DFT results

compound; space group; system; method; remark; result
tetragonal YbNi2Si2; I4/mmm, No. 139; biaxially strained by +0.75% in the (100) plane; PBEsol; -; softest optical mode frequency at q = 0 (negative if unstable) 129.7 cm^-1
trigonal Ga2NAs; P3m1, No. 156; -; PBEsol; -; softest optical mode frequency at q = 0 (negative if unstable) 46.03 cm^-1
CoGe2I6; C2/m; -; r²SCAN+rVV10; -; softest optical mode frequency at q = 0 (negative if unstable) 34.00 cm^-1
cubic MnZrF6; Fm-3m; -; HSE06; doubtful: two programs disagree under PBEsol; softest optical mode frequency at q = 0 (negative if unstable) 28.09 cm^-1
trigonal HfSnSe2Te2; P-3m1, No. 164; -3.6% [0001] uniaxial strain; r²SCAN+D3(BJ); -; softest optical mode frequency at q = 0 (negative if unstable) 26.95 cm^-1
RaS2; C2/c; -; r2SCAN; -; softest optical mode frequency at q = 0 (negative if unstable) 50.96 cm^-1
orthorhombic Mo3AlGa2Sb3; Fmm2, No. 42; biaxially strained by -2.4% in the (100) plane; PBEsol; -; softest optical mode frequency at q = 0 (negative if unstable) 105.5 cm^-1
rhombohedral Sc2In2Al3N7; R3m, No. 160; -; PET-OMat-S (machine-learned potential); -; "softest optical mode frequency at q = 0 (negative if unstable) 69.29 cm^-1; mean κ_lat (T = 300 K) 6.045 W/mK; lattice thermal conductivity κ⊥ (normal to c) at 300 K 6.838 W/mK; lattice thermal conductivity κL along c at 300 K 4.458 W/mK; lattice thermal conductivity (κxx + κyy + κzz)/3 at 300 K with one isotope per element 6.048 W/mK"
tetragonal MgZn2Se3; I-4m2, No. 119; -; optPBE-vdW; -; softest optical mode frequency at q = 0 (negative if unstable) 69.18 cm^-1
MgGa2S4; Cmcm; -; SevenNet-0 (machine-learned potential); -; softest optical mode frequency at q = 0 (negative if unstable) -101.2 cm^-1
Pb5SnSe3Te3; P3m1; -; PBEsol; -; softest optical mode frequency at q = 0 (negative if unstable) 24.24 cm^-1
hexagonal YMoB4; P6/mmm, No. 191; -; PET-OMat-S (machine-learned potential); -; softest optical mode frequency at q = 0 (negative if unstable) 167.8 cm^-1
rhombohedral Mo2NiAl3; R-3m, No. 166; -; r2SCAN; -; softest optical mode frequency at q = 0 (negative if unstable) 141.0 cm^-1
WC-type MoN; P-6m2; -; PET-OMat-S (machine-learned potential); -; softest optical mode frequency at q = 0 (negative if unstable) 379.3 cm^-1
In4AlPSb4; R3m; -; PBEsol; -; softest optical mode frequency at q = 0 (negative if unstable) 25.99 cm^-1
orthorhombic K4SiGeSb4; I222, No. 23; -; LDA; -; softest optical mode frequency at q = 0 (negative if unstable) 44.77 cm^-1